DFT results

| Crystal | Case | Functional | Remark | Nearest-neighbor distance of Zr [Å] |
|---|---|---|---|---|
| added Zr atom in a-SiN:H (H content 20 at.%) | q = +1, average of the lowest-energy sites of the cells | DFT (r2SCAN) | this method missed its lab check; the glass is a bond-switching model; the guest binds to a flaw of the glass in some cells | 2.00 |